Simulation summary

* Sr2AgGa [P21/m], neutral Sr vacancy (next to 4 Ag and 3 Ga), 32-atom cell: DFT (PBEsol) DOS near EF (about ±0.4 eV) 0.755 states/eV per atom
* Ta3Nb4CN6 [I4mm]: MS-PBEl DOS near EF (about ±0.4 eV) 0.406 states/eV per atom
* Fr2TaCl6 [Fm-3m]: HSE03 DOS near EF (about ±0.4 eV) 0.844 states/eV per atom
* Mg4Zn3HgF8 [R-3m]: DFT (PBEsol) DOS near EF (about ±0.4 eV) 0.125 states/eV per atom, second-order elastic constant C11 84.13 GPa, second-order elastic constant C12 13.73 GPa, second-order elastic constant C13 4.16 GPa, second-order elastic constant C33 6.65 GPa, second-order elastic constant C44 -0.22 GPa
* HfTa2C2 [Immm], neutral interstitial carbon (C_i), 35-atom supercell: rev-vdW-DF2 DOS near EF (about ±0.4 eV) 0.328 states/eV per atom
* SrAg2Zn [R3m], neutral hydrogen interstitial defect (H_i), 32-atom supercell: DFT (PBEsol) DOS near EF (about ±0.4 eV) 0.415 states/eV per atom
* BaCaGa2Si2 [P63/mmc]: rev-vdW-DF2 DOS near EF (about ±0.4 eV) 0.392 states/eV per atom
* Ni2AuSn2 [P3m1], neutral gold-site vacancy (V_Au), 30-atom supercell: r2SCAN+rVV10 DOS near EF (about ±0.4 eV) 0.397 states/eV per atom
* Ca3Pd2 [R-3], lanthanum-on-calcium substitution (La_Ca) (14-fold site), substitution level 1/18: r2SCAN+SOC DOS near EF (about ±0.4 eV) 0.423 states/eV per atom
* D022 TaPd3 [I4/mmm], Pb substituting for Ta, 1 in 9: HSE06 hybrid DFT DOS near EF (about ±0.4 eV) 0.292 states/eV per atom
* Fe3N2 [Pnma]: HSE06 hybrid DFT DOS near EF (about ±0.4 eV) 0.209 states/eV per atom, electron spin polarization in an energy window around EF -52.29 %, largest atomic spin magnetic moment 3.407 μ_B
* Hf2Ga2Al [P4/mbm], scandium-on-hafnium substitution (Sc_Hf), substitution level 1/16: r2SCAN meta-GGA DOS near EF (about ±0.4 eV) 0.387 states/eV per atom
* BaCaMgAu2 [I-4m2]: r2SCAN meta-GGA DOS near EF (about ±0.4 eV) 0.595 states/eV per atom
* Na4PtO4 [I4/m]: r2SCAN meta-GGA (remark: doubtful: a missing or small moment may come from starting with too little spin, or none) DOS near EF (about ±0.4 eV) 0.740 states/eV per atom
* SrCuIn3 [I4mm], silver-on-copper substitution (Ag_Cu), substitution level 1/5: DFT (PBEsol) DOS near EF (about ±0.4 eV) 0.394 states/eV per atom
* Sr2PtZn3Ge4 [P-4m2], neutral germanium-on-zinc antisite (Ge_Zn) (5-fold site), 30-atom supercell: DFT-LDA DOS near EF (about ±0.4 eV) 0.302 states/eV per atom